Calculated properties

Compound & Space group & Case & Method & Result & measured \\
\hline
Au2 Ba1 P4 & Fddd & - & DD-r2SCANH with spin-orbit coupling & offset of the lowest direct gap above the band gap computed with DD-r²SCANH 0.39 eV & - \\
Cs3AuSe2 & R-3c & - & PBE & net spin moment 0.00 Bohr magnetons per atom & - \\
Sc4N2S3 & Pnnm & - & a fit to the RPA's screening (on r2SCAN's bands) & range-separation parameter μ 1.34 Å⁻¹ & - \\
SbAs3O2S3 & P21/m & - & r2SCAN+D4 & formation enthalpy -0.54 eV atom⁻¹ & - \\
La3Cr2N6 & I4/mmm & no spin & r2SCAN & formation enthalpy -1.16 eV atom⁻¹ & - \\
Rh3 Th7 & P6$_{3}$mc & - & r2SCAN & mass density 11.76 g cm⁻³; formation energy with respect to competing phases -9 meV per atom; cohesion energy 6.40 eV atom⁻¹; DOS(E$_{F}$) 1.05 per eV per atom & density 11.5 g/cm³ (D10_2, pycnometry) \\
Nb1 O6 Rb2 Ta1 & Pmm2 & - & r2SCAN & elastic shear modulus 34 GPa; tensile modulus 86 GPa & - \\
Al2 Mg9 Ni4 O16 & P4/mmm & - & PBEsol & mean atomic volume 9.2 Å^3/atom & - \\
Ga2 Y1 & P6/mmm & - & r2SCAN & bulk modulus B$_{0}$ 82 GPa & - \\
Ba1 Fe2 O4 & P6$_{3}$22 & - & r2SCAN+U & mass density 4.56 g cm⁻³; formation energy with respect to competing phases -27 meV per atom & Ba1 Fe2 O4 (hexagonal, P63/mmc): density 4.78 g/cm³ (298 K, X-ray) \\
Ca2 Mn1 O6 Os1 & P2$_{1}$/m & - & r2SCAN & maximum altermagnetic splitting ΔE$_{max}$ 0.12 eV; average altermagnetic spin splitting 0.018 eV; energy of the lowest non-altermagnetic order relative to the lowest altermagnetic order 13.0 meV per magnetic atom & - \\
Cr1 O6 Sb1 Sn1 & P4$_{2}$nm & - & a test of r2SCAN+U's magnetic order (no splitting calculated) & mean AM spin splitting at the HSE06 level 0.000 eV & - \\
LiAl3P2S2 & Pmc21 & - & r2SCAN & formation enthalpy -1.10 eV atom⁻¹ & - \\
K2Ag2SiS4 & Fddd & - & r2SCAN+rVV10 & net spin moment 0.00 Bohr magnetons per atom & - \\
B2 CsBr & - & - & rev-vdW-DF2 & calculated energy band gap 4.43 eV & band gap 7.3 eV \\
Hf1 La1 N3 & Pmmn & - & HSE06 & calculated energy band gap 1.32 eV & - \\
Cr2 F7 Fe3 O7 & Cm & - & PBE & largest atom-resolved magnetic moment 3.76 μ_B; saturation magnetisation μ_0M_s 0.14 T; magnetic energy difference ΔE = E$_{other}$ − E$_{FM}$ (lowest-energy other order) -201 meV per magnetic atom & - \\
B4 O1 Ti3 & R$\bar{3}$m & - & r2SCAN & formation enthalpy -1.49 eV atom⁻¹ & - \\
Lu1 O6 Sb1 Sr2 & I4/m & - & r2SCANh & calculated energy band gap 5.48 eV & - \\
Al3 As1 Cu2 Se4 & P$\bar{4}$m2 & - & r2SCAN & mean atomic volume 21.8 Å^3/atom & - \\
Ba5 In3 & I4/mcm & - & r2SCAN+rVV10 & calculated energy band gap 0.00 eV & - \\
Al3 Cu1 La1 & I4mm & - & r2SCAN & bulk modulus B$_{0}$ 86 GPa & - \\
Mn2Co2N & P4/mmm & transition: Curie & r2SCAN & energy of the spin-disordered state relative to the magnetically ordered state 160 meV per spin; retention of local moment size upon spin disordering 93 %; change in pressure from ordered to disordered local moments 0.0 GPa & - \\
Ba1 O6 Ta2 & P$\bar{3}$1m & - & HSE06 & calculated direct gap E$_{g}$^dir 6.14 eV & Ba1 O6 Ta2 (tetragonal, P4/mbm): band gap 3.8 eV \\
La2 S4 Se1 Zr1 & Pbam & - & r2SCAN+rVV10 & net spin moment 0.00 Bohr magnetons per atom & - \\
Ba2 Fe1 O6 W1 & I4/mmm & - & r2SCAN+U & mass density 7.44 g cm⁻³ & - \\
KTh2SbSe3 & Cc & - & r2SCAN+rVV10 & mean atomic volume 27.6 Å^3/atom & - \\
Ag3 Al4 In8 Pt3 & P4/mmm & - & PBEsol & mean linear thermal expansion coefficient at room temperature (full QHA, PBEsol) 16.7 ×10⁻⁶ K⁻¹; fraction of the positive thermal expansion canceled by negative-Grüneisen modes at room temperature (PBEsol) 0.0 % & - \\
ScAg2In & Fm-3m & - & r2SCAN & mass density 8.15 g cm⁻³; formation energy with respect to competing phases -45 meV per atom; cohesion energy 3.38 eV atom⁻¹; DOS(E$_{F}$) 0.38 per eV per atom & - \\
Co1 H6 Mo1 O6 & P1 & - & r2SCAN+U+rVV10 & largest atom-resolved magnetic moment 1.77 μ_B; saturation magnetisation μ_0M_s 0.34 T; magnetic energy difference ΔE = E$_{other}$ − E$_{FM}$ (lowest-energy other order) 3 meV per magnetic atom & - \\
As1 Si1 Zr1 & P4/nmm & - & PBE & net spin moment 0.00 Bohr magnetons per atom & - \\
Co1 P1 S1 & Pmn2$_{1}$ & - & r2SCAN & mean atomic volume 13.4 Å^3/atom & - \\